Formula, Symmetry, System, Theory, Remark, Result
tetragonal CdPt₅P, "P4/mmm, No. 123", after r2SCAN structural relaxation, r2SCAN + Boltzmann transport with a constant mean free path, this method missed its lab check; a component's sign depends on the scattering that is assumed, "ordinary R_H (B ∥ a, B → 0, 295 K) 5.34 ×10⁻¹⁰ m³/C; low-field ordinary Hall coefficient R_H at 295 K for B ∥ c 2.07 ×10⁻¹⁰ m³/C; orientation-averaged normal Hall coefficient at 295 K (low field, negative for n-type conduction) 4.25 ×10⁻¹⁰ m³/C"
rhombohedral Au₂Sr₃, "R3̄, No. 148", after r2SCAN structural relaxation, r2SCAN + Boltzmann transport with a constant relaxation time, this method missed its lab check on Hall coefficients for a constant mean free path; the mean Hall coefficient's sign depends on the scattering that is assumed, "ordinary R_H (B ∥ a, B → 0, 295 K) -2.50 ×10⁻¹⁰ m³/C; low-field ordinary Hall coefficient R_H at 295 K for B ∥ c 2.04 ×10⁻¹⁰ m³/C; orientation-averaged normal Hall coefficient at 295 K (low field, negative for n-type conduction) -0.983 ×10⁻¹⁰ m³/C"
Mn5Si3-type Y₅Si₃, -, after r2SCAN structural relaxation, r2SCAN + Boltzmann transport with a constant mean free path, this method missed its lab check, "ordinary R_H (B ∥ a, B → 0, 295 K) -8.39 ×10⁻¹⁰ m³/C; low-field ordinary Hall coefficient R_H at 295 K for B ∥ c -31.1 ×10⁻¹⁰ m³/C; orientation-averaged normal Hall coefficient at 295 K (low field, negative for n-type conduction) -16.0 ×10⁻¹⁰ m³/C"
B2 AlIr, -, after r2SCAN structural relaxation, r2SCAN+SOC + Boltzmann transport with a constant relaxation time, the same calculation in r2SCAN missed its lab check on Hall coefficients for a constant mean free path; the mean Hall coefficient's sign depends on the scattering that is assumed, low-field ordinary Hall constant at 295 K (positive if hole-like) 3.23 ×10⁻¹⁰ m³/C
tetragonal Cu₂MgLa₂, "P4/mbm, No. 127", after r2SCAN structural relaxation, HSE06 + Boltzmann transport with a constant relaxation time, the same calculation in r2SCAN missed its lab check on Hall coefficients for a constant mean free path, "ordinary R_H (B ∥ a, B → 0, 295 K) -3.96 ×10⁻¹⁰ m³/C; low-field ordinary Hall coefficient R_H at 295 K for B ∥ c -1.99 ×10⁻¹⁰ m³/C; orientation-averaged normal Hall coefficient at 295 K (low field, negative for n-type conduction) -3.30 ×10⁻¹⁰ m³/C"
hexagonal Pb₃CuHf₅, "P6₃/mcm, No. 193", after r2SCAN structural relaxation, LAK + Boltzmann transport with a constant relaxation time, the same calculation in r2SCAN missed its lab check on Hall coefficients for a constant mean free path; a component's sign depends on the scattering that is assumed; may not be converged; so anisotropic that a polycrystal's value can lie far from the mean, "ordinary R_H (B ∥ a, B → 0, 295 K) -1.71 ×10⁻¹⁰ m³/C; low-field ordinary Hall coefficient R_H at 295 K for B ∥ c -6.17 ×10⁻¹⁰ m³/C; orientation-averaged normal Hall coefficient at 295 K (low field, negative for n-type conduction) -3.20 ×10⁻¹⁰ m³/C"
tetragonal CdPd₅Se, "P4/mmm, No. 123", after r2SCAN structural relaxation, HSE06 + Boltzmann transport with a constant mean free path, the same calculation in r2SCAN missed its lab check; a component's sign depends on the scattering that is assumed, "ordinary R_H (B ∥ a, B → 0, 295 K) 5.51 ×10⁻¹⁰ m³/C; low-field ordinary Hall coefficient R_H at 295 K for B ∥ c -3.16 ×10⁻¹⁰ m³/C; orientation-averaged normal Hall coefficient at 295 K (low field, negative for n-type conduction) 2.62 ×10⁻¹⁰ m³/C"
tetragonal Hf₃Ge₂, "P4/mbm, No. 127", after r2SCAN structural relaxation, r2SCAN+SOC + Boltzmann transport with a constant relaxation time, the same calculation in r2SCAN missed its lab check on Hall coefficients for a constant mean free path; a component's sign depends on the scattering that is assumed, "ordinary R_H (B ∥ a, B → 0, 295 K) -0.135 ×10⁻¹⁰ m³/C; low-field ordinary Hall coefficient R_H at 295 K for B ∥ c 3.48 ×10⁻¹⁰ m³/C; orientation-averaged normal Hall coefficient at 295 K (low field, negative for n-type conduction) 1.07 ×10⁻¹⁰ m³/C"
tetragonal Ni₂SrSb₂, "I4/mmm, No. 139", after r2SCAN structural relaxation, r2SCAN+SOC + Boltzmann transport with a constant relaxation time, the same calculation in r2SCAN missed its lab check on Hall coefficients for a constant mean free path, "ordinary R_H (B ∥ a, B → 0, 295 K) 2.58 ×10⁻¹⁰ m³/C; low-field ordinary Hall coefficient R_H at 295 K for B ∥ c -0.581 ×10⁻¹⁰ m³/C; orientation-averaged normal Hall coefficient at 295 K (low field, negative for n-type conduction) 1.52 ×10⁻¹⁰ m³/C"
orthorhombic IrYGe, "Pnma, No. 62", "r2SCAN-relaxed structure, b < a < c", r2SCAN+SOC + Boltzmann transport with a constant mean free path, the same calculation in r2SCAN missed its lab check; the mean Hall coefficient's sign depends on the scattering that is assumed, "ordinary R_H (B ∥ a, B → 0, 295 K) 5.47 ×10⁻¹⁰ m³/C; initial slope dρ_H/dB of the ordinary Hall resistivity for B ∥ b at 295 K (negative if electron-like) 3.08 ×10⁻¹⁰ m³/C; low-field ordinary Hall coefficient R_H at 295 K for B ∥ c -10.4 ×10⁻¹⁰ m³/C; orientation-averaged normal Hall coefficient at 295 K (low field, negative for n-type conduction) -0.614 ×10⁻¹⁰ m³/C"
orthorhombic Al₄CoLa, "Pmma, No. 51", "relaxed using the r2SCAN functional, b the shortest axis and a the longest", r2SCAN+SOC + Boltzmann transport with a constant relaxation time, the same calculation in r2SCAN missed its lab check on Hall coefficients for a constant mean free path; a component's sign depends on the scattering that is assumed, "ordinary R_H (B ∥ a, B → 0, 295 K) 38.4 ×10⁻¹⁰ m³/C; initial slope dρ_H/dB of the ordinary Hall resistivity for B ∥ b at 295 K (negative if electron-like) 31.2 ×10⁻¹⁰ m³/C; low-field ordinary Hall coefficient R_H at 295 K for B ∥ c 64.1 ×10⁻¹⁰ m³/C; orientation-averaged normal Hall coefficient at 295 K (low field, negative for n-type conduction) 44.6 ×10⁻¹⁰ m³/C"
cubic InMgLi₂, "Fm3̄m, No. 225", after r2SCAN structural relaxation, r2SCAN + Boltzmann transport with a constant relaxation time, this method missed its lab check on Hall coefficients for a constant mean free path, low-field ordinary Hall constant at 295 K (positive if hole-like) 1.01 ×10⁻¹⁰ m³/C
AlB2-type VB₂, -, after r2SCAN structural relaxation, PBEsol + Boltzmann transport with a constant mean free path, the same calculation in r2SCAN missed its lab check, "ordinary R_H (B ∥ a, B → 0, 295 K) -0.422 ×10⁻¹⁰ m³/C; low-field ordinary Hall coefficient R_H at 295 K for B ∥ c -0.299 ×10⁻¹⁰ m³/C; orientation-averaged normal Hall coefficient at 295 K (low field, negative for n-type conduction) -0.381 ×10⁻¹⁰ m³/C"
orthorhombic Rh₃Li₂B₂, "Pbam, No. 55", "r2SCAN cell and atomic positions, with b > a > c", r2SCAN+SOC + Boltzmann transport with a constant mean free path, the same calculation in r2SCAN missed its lab check; the mean Hall coefficient's sign depends on the scattering that is assumed, "ordinary R_H (B ∥ a, B → 0, 295 K) 5.80 ×10⁻¹⁰ m³/C; initial slope dρ_H/dB of the ordinary Hall resistivity for B ∥ b at 295 K (negative if electron-like) 4.71 ×10⁻¹⁰ m³/C; low-field ordinary Hall coefficient R_H at 295 K for B ∥ c -9.30 ×10⁻¹⁰ m³/C; orientation-averaged normal Hall coefficient at 295 K (low field, negative for n-type conduction) 0.402 ×10⁻¹⁰ m³/C"
rhombohedral Ni₁₂BaB₆, "R3̄m, No. 166", after r2SCAN structural relaxation, LAK + Boltzmann transport with a constant mean free path, the same calculation in r2SCAN missed its lab check; a component's sign depends on the scattering that is assumed, "ordinary R_H (B ∥ a, B → 0, 295 K) -1.59 ×10⁻¹⁰ m³/C; low-field ordinary Hall coefficient R_H at 295 K for B ∥ c 0.580 ×10⁻¹⁰ m³/C; orientation-averaged normal Hall coefficient at 295 K (low field, negative for n-type conduction) -0.870 ×10⁻¹⁰ m³/C"
CsCl-type AgLa, "Pm3̄m, No. 221", after r2SCAN structural relaxation, HSE06 + Boltzmann transport with a constant relaxation time, the same calculation in r2SCAN missed its lab check on Hall coefficients for a constant mean free path; the lattice has imaginary phonons at 295 K in one or more functionals, low-field ordinary Hall constant at 295 K (positive if hole-like) 1.44 ×10⁻¹⁰ m³/C
monoclinic Ir₄Si₅, "P2₁/m, No. 11", "r2SCAN-relaxed structure, b < a < c", r2SCAN + Boltzmann transport with a constant mean free path, this method missed its lab check; so anisotropic that a polycrystal's value can lie far from the mean, "orientation-averaged normal Hall coefficient at 295 K (low field, negative for n-type conduction) -4.13 ×10⁻¹⁰ m³/C"
CaPtSb, Pnma, "r2SCAN structure, axes b < a < c", PBEsol + Boltzmann transport with a constant mean free path, the same calculation in r2SCAN missed its lab check; a component's sign depends on the scattering that is assumed; so anisotropic that a polycrystal's value can lie far from the mean, "ordinary R_H (B ∥ a, B → 0, 295 K) 5.75 ×10⁻¹⁰ m³/C; initial slope dρ_H/dB of the ordinary Hall resistivity for B ∥ b at 295 K (negative if electron-like) -2.28 ×10⁻¹⁰ m³/C; low-field ordinary Hall coefficient R_H at 295 K for B ∥ c 2.84 ×10⁻¹⁰ m³/C; orientation-averaged normal Hall coefficient at 295 K (low field, negative for n-type conduction) 2.10 ×10⁻¹⁰ m³/C"
B19 IrW, -, c > a > b, PBEsol + Boltzmann transport with electron-phonon scattering, the same calculation in r2SCAN missed its lab check on Hall coefficients for a constant mean free path, "ordinary R_H (B ∥ a, B → 0, 295 K) 2.75 ×10⁻¹⁰ m³/C; initial slope dρ_H/dB of the ordinary Hall resistivity for B ∥ b at 295 K (negative if electron-like) 3.50 ×10⁻¹⁰ m³/C; low-field ordinary Hall coefficient R_H at 295 K for B ∥ c 2.06 ×10⁻¹⁰ m³/C; orientation-averaged normal Hall coefficient at 295 K (low field, negative for n-type conduction) 2.77 ×10⁻¹⁰ m³/C; lattice-scattering-limited Hall mobility at 295 K based on averages over directions 27 cm² V⁻¹ s⁻¹"
KPb2, P63/mmc, r2SCAN structure, LAK + Boltzmann transport with a constant relaxation time, the same calculation in r2SCAN missed its lab check on Hall coefficients for a constant mean free path, "ordinary R_H (B ∥ a, B → 0, 295 K) -3.56 ×10⁻¹⁰ m³/C; low-field ordinary Hall coefficient R_H at 295 K for B ∥ c 0.729 ×10⁻¹⁰ m³/C; orientation-averaged normal Hall coefficient at 295 K (low field, negative for n-type conduction) -2.13 ×10⁻¹⁰ m³/C"
tetragonal Sn₂Rh, "I4/mcm, No. 140", after r2SCAN structural relaxation, HSE06 + Boltzmann transport with a constant relaxation time, the same calculation in r2SCAN missed its lab check on Hall coefficients for a constant mean free path, "ordinary R_H (B ∥ a, B → 0, 295 K) 3.80 ×10⁻¹⁰ m³/C; low-field ordinary Hall coefficient R_H at 295 K for B ∥ c 0.934 ×10⁻¹⁰ m³/C; orientation-averaged normal Hall coefficient at 295 K (low field, negative for n-type conduction) 2.84 ×10⁻¹⁰ m³/C"
cubic ZnNi₄Zr, "F4̄3m, No. 216", after r2SCAN structural relaxation, LAK + Boltzmann transport with a constant relaxation time, the same calculation in r2SCAN missed its lab check on Hall coefficients for a constant mean free path, low-field ordinary Hall constant at 295 K (positive if hole-like) 2.38 ×10⁻¹⁰ m³/C
PtCu3, Pm-3m, -, PBEsol + Boltzmann transport with electron-phonon scattering, the same calculation in r2SCAN missed its lab check on Hall coefficients for a constant mean free path, low-field ordinary Hall constant at 295 K (positive if hole-like) -0.192 ×10⁻¹⁰ m³/C; Hall mobility limited by electron-phonon scattering at T = 295 K 5.8 cm² V⁻¹ s⁻¹
hexagonal Cs₇O, "P6̄m2, No. 187", after r2SCAN structural relaxation, r2SCAN + Boltzmann transport with a constant relaxation time, this method missed its lab check on Hall coefficients for a constant mean free path, "ordinary R_H (B ∥ a, B → 0, 295 K) -19.8 ×10⁻¹⁰ m³/C; low-field ordinary Hall coefficient R_H at 295 K for B ∥ c -9.89 ×10⁻¹⁰ m³/C; orientation-averaged normal Hall coefficient at 295 K (low field, negative for n-type conduction) -16.5 ×10⁻¹⁰ m³/C"
orthorhombic RhSi, -, c > a > b, r2SCAN + Boltzmann transport with electron-phonon scattering, this method missed its lab check on Hall coefficients for a constant mean free path; so anisotropic that a polycrystal's value can lie far from the mean, "ordinary R_H (B ∥ a, B → 0, 295 K) -0.748 ×10⁻¹⁰ m³/C; initial slope dρ_H/dB of the ordinary Hall resistivity for B ∥ b at 295 K (negative if electron-like) 6.62 ×10⁻¹⁰ m³/C; low-field ordinary Hall coefficient R_H at 295 K for B ∥ c 5.31 ×10⁻¹⁰ m³/C; orientation-averaged normal Hall coefficient at 295 K (low field, negative for n-type conduction) 3.73 ×10⁻¹⁰ m³/C; lattice-scattering-limited Hall mobility at 295 K based on averages over directions 7.5 cm² V⁻¹ s⁻¹"
D019 SnMg₃, -, after r2SCAN structural relaxation, LAK + Boltzmann transport with a constant relaxation time, the same calculation in r2SCAN missed its lab check on Hall coefficients for a constant mean free path; a component's sign depends on the scattering that is assumed, "ordinary R_H (B ∥ a, B → 0, 295 K) -0.873 ×10⁻¹⁰ m³/C; low-field ordinary Hall coefficient R_H at 295 K for B ∥ c 0.957 ×10⁻¹⁰ m³/C; orientation-averaged normal Hall coefficient at 295 K (low field, negative for n-type conduction) -0.263 ×10⁻¹⁰ m³/C"
hexagonal PdScGe, "P6̄2m, No. 189", after r2SCAN structural relaxation, LAK + Boltzmann transport with a constant mean free path, the same calculation in r2SCAN missed its lab check, "ordinary R_H (B ∥ a, B → 0, 295 K) 0.528 ×10⁻¹⁰ m³/C; low-field ordinary Hall coefficient R_H at 295 K for B ∥ c 0.137 ×10⁻¹⁰ m³/C; orientation-averaged normal Hall coefficient at 295 K (low field, negative for n-type conduction) 0.398 ×10⁻¹⁰ m³/C"
monoclinic CuZr₂, "C2/m, No. 12", "relaxed using the r2SCAN functional, b the shortest axis and a the longest", PBEsol + Boltzmann transport with a constant relaxation time, the same calculation in r2SCAN missed its lab check on Hall coefficients for a constant mean free path; the mean Hall coefficient's sign depends on the scattering that is assumed, "orientation-averaged normal Hall coefficient at 295 K (low field, negative for n-type conduction) -0.770 ×10⁻¹⁰ m³/C"
orthorhombic In₂Mg₅, "Ibam, No. 72", "r2SCAN cell and atomic positions, with b > a > c", HSE06 + Boltzmann transport with a constant mean free path, the same calculation in r2SCAN missed its lab check, "ordinary R_H (B ∥ a, B → 0, 295 K) -1.77 ×10⁻¹⁰ m³/C; initial slope dρ_H/dB of the ordinary Hall resistivity for B ∥ b at 295 K (negative if electron-like) -0.702 ×10⁻¹⁰ m³/C; low-field ordinary Hall coefficient R_H at 295 K for B ∥ c 0.107 ×10⁻¹⁰ m³/C; orientation-averaged normal Hall coefficient at 295 K (low field, negative for n-type conduction) -0.790 ×10⁻¹⁰ m³/C"
orthorhombic Pd₂As, "Cmc2₁, No. 36", "r²SCAN geometry, a < c < b setting", r2SCAN+SOC + Boltzmann transport with a constant mean free path, the same calculation in r2SCAN missed its lab check, "ordinary R_H (B ∥ a, B → 0, 295 K) -10.5 ×10⁻¹⁰ m³/C; initial slope dρ_H/dB of the ordinary Hall resistivity for B ∥ b at 295 K (negative if electron-like) 1.15 ×10⁻¹⁰ m³/C; low-field ordinary Hall coefficient R_H at 295 K for B ∥ c 3.33 ×10⁻¹⁰ m³/C; orientation-averaged normal Hall coefficient at 295 K (low field, negative for n-type conduction) -2.02 ×10⁻¹⁰ m³/C"
hexagonal NbInS₂, "P6̄m2, No. 187", after r2SCAN structural relaxation, HSE06 + Boltzmann transport with a constant mean free path, the same calculation in r2SCAN missed its lab check, "ordinary R_H (B ∥ a, B → 0, 295 K) 3.77 ×10⁻¹⁰ m³/C; low-field ordinary Hall coefficient R_H at 295 K for B ∥ c 2.17 ×10⁻¹⁰ m³/C; orientation-averaged normal Hall coefficient at 295 K (low field, negative for n-type conduction) 3.24 ×10⁻¹⁰ m³/C"
orthorhombic SnCu₂Te₃, "Imm2, No. 44", "r²SCAN geometry, a < c < b setting", r2SCAN+SOC + Boltzmann transport with a constant relaxation time, "the same calculation in r2SCAN missed its lab check on Hall coefficients for a constant mean free path; without dispersion, so weakly bound layers or chains may lie too far apart; its Fermi surface is small, so slight doping could change this greatly; it has a gap, or nearly one, in some functional, so may be no metal; a component's sign depends on the scattering that is assumed; so anisotropic that a polycrystal's value can lie far from the mean", "ordinary R_H (B ∥ a, B → 0, 295 K) -167 ×10⁻¹⁰ m³/C; initial slope dρ_H/dB of the ordinary Hall resistivity for B ∥ b at 295 K (negative if electron-like) -134 ×10⁻¹⁰ m³/C; low-field ordinary Hall coefficient R_H at 295 K for B ∥ c -227 ×10⁻¹⁰ m³/C; orientation-averaged normal Hall coefficient at 295 K (low field, negative for n-type conduction) -176 ×10⁻¹⁰ m³/C"